DFT results

* PdCo (space group Pmma): DFT-r2SCAN DOS at EF 0.64 per eV per atom